Relaxed structures from a DFT study of C on Se's site in free-standing monolayer WSe2 (2H) under 4% biaxial tension

They can include metastable forms and reference structures, such as a clean host or a free molecule. Learned potentials proposed many of the starting structures, and made any amorphous part.

A slab (CSe71W36, charge +1, net moment 1 μB), relaxed in HSE06:
108
Lattice="20.5122 0 0 -10.2561 17.7641 0 0 0 19" pbc="T T F"
Se 0 1.974 7.788
Se 3.448 1.971 7.915
Se 17.064 1.971 7.915
Se -1.722 4.96 7.915
Se 1.722 4.961 7.915
Se -8.53 16.753 7.915
Se 8.53 16.753 7.915
Se 6.848 1.972 7.963
Se 10.256 1.975 7.979
Se 13.665 1.972 7.963
Se 5.132 4.936 7.963
Se 8.548 4.935 7.979
Se 11.964 4.935 7.979
Se 15.381 4.936 7.963
Se -3.423 7.904 7.964
Se 0 7.91 7.952
Se 3.423 7.904 7.963
Se 6.839 7.896 7.979
Se 10.256 7.895 7.985
Se 13.674 7.896 7.979
Se -5.13 10.855 7.979
Se -1.711 10.859 7.972
Se 1.711 10.859 7.972
Se 5.13 10.855 7.979
Se 8.547 10.854 7.979
Se 11.966 10.854 7.979
Se -6.831 13.808 7.963
Se -3.416 13.813 7.972
Se 0 13.816 7.976
Se 3.416 13.813 7.972
Se 6.831 13.808 7.963
Se 10.256 13.812 7.963
Se -5.114 16.769 7.952
Se -1.705 16.776 7.972
Se 1.706 16.776 7.972
Se 5.115 16.769 7.952
W 0 0.026 9.482
W 3.414 0.003 9.544
W 17.098 0.002 9.544
W -1.687 2.947 9.482
W 1.687 2.947 9.482
W 0 5.915 9.544
W 6.836 0.001 9.58
W 10.256 0 9.591
W 13.676 0.001 9.58
W 5.123 2.95 9.562
W 8.543 2.96 9.592
W 11.97 2.959 9.592
W 15.39 2.95 9.562
W -3.407 5.921 9.562
W 3.407 5.921 9.562
W 6.835 5.92 9.589
W 10.256 5.919 9.598
W 13.678 5.92 9.59
W -5.125 8.879 9.592
W -1.709 8.88 9.58
W 1.71 8.88 9.58
W 5.126 8.879 9.592
W 8.545 8.883 9.598
W 11.967 8.883 9.598
W -6.838 11.847 9.592
W -3.419 11.842 9.591
W 0 11.841 9.589
W 3.419 11.843 9.591
W 6.839 11.846 9.592
W 10.256 11.846 9.589
W -8.541 14.814 9.562
W -5.129 14.804 9.58
W -1.71 14.804 9.589
W 1.711 14.804 9.589
W 5.13 14.804 9.58
W 8.541 14.814 9.562
C 0 1.974 10.162
Se 3.358 1.973 11.151
Se 6.82 1.971 11.197
Se 10.256 1.973 11.206
Se 13.693 1.971 11.198
Se 17.155 1.972 11.151
Se -1.677 4.881 11.151
Se 1.678 4.881 11.151
Se 5.107 4.922 11.185
Se 8.54 4.931 11.209
Se 11.972 4.931 11.209
Se 15.405 4.922 11.185
Se -3.407 7.88 11.197
Se 0 7.873 11.183
Se 3.408 7.881 11.198
Se 6.832 7.891 11.209
Se 10.256 7.895 11.212
Se 13.681 7.891 11.209
Se -1.708 10.849 11.202
Se 1.708 10.849 11.202
Se -5.128 10.856 11.206
Se 5.128 10.856 11.206
Se 8.548 10.863 11.209
Se 11.965 10.863 11.209
Se -6.844 13.834 11.197
Se -3.423 13.82 11.202
Se 0 13.816 11.204
Se 3.424 13.82 11.202
Se 6.844 13.833 11.197
Se 10.256 13.841 11.185
Se -8.577 16.831 11.151
Se -5.146 16.788 11.183
Se -1.715 16.779 11.202
Se 1.715 16.779 11.202
Se 5.147 16.788 11.183
Se 8.577 16.831 11.151
